CdSe (space group Pmmn), (100) surface, 6.5 Å film by LDA => calculated band gap 1.34 eV [experiment: CdSe (P63mc): band gap 1.75 eV (n-type)]
tetragonal MgBeSi2As4 (space group No. 82), neutral silicon vacancy (site 2 of 2), 64-atom cell, from the pure elements by optB88-vdW (remark: doubtful: it includes the strain energy of another functional's geometry) => defect formation energy 3.29 eV
triclinic Ag7Cu intermetallic (space group No. 2), neutral silver vacancy (site 4 of 4), 24-atom cell by GAM (remark: doubtful: the k-mesh, or the interpolation on it, may be too coarse) => density of states within about 0.4 eV of the Fermi level 0.255 states/eV per atom
orthorhombic ordered RbI0.25Cl1.75 (space group No. 38) by GGA-PBEsol => highest zone-centre vibration of the computed cell 344.3 cm⁻¹
orthorhombic La2AgAuGa4 intermetallic (space group No. 38) by r²SCAN => transverse speed of sound in a polycrystal 2.223 km/s, elastic Debye temperature 266.4 K
In3Sn5 (space group Pmmm), neutral In vacancy (next to 4 In and 8 Sn), 32-atom cell, Sn-rich by PET-OMat-S (machine-learned potential) (remark: doubtful: it relaxed to a cell whose proportions differ from the given one's by over 8%) => defect formation energy 0.33 eV
SrTl intermetallic, slab model of the (110) surface, about 8 Å thick, with Li for the outermost Sr by HSE => density of states within about 0.2 eV of the Fermi level 0.581 states/eV per atom
tetragonal Ru2FeAl intermetallic (space group No. 123), mercury at the aluminum position, 1 in 8 by BEEF-vdW => density of states within about 0.4 eV of the Fermi level 0.785 states/eV per atom, spin polarisation near the Fermi level 1.93 %, net spin moment of the cell 23.69 μB, largest spin moment on one atom 2.578 μB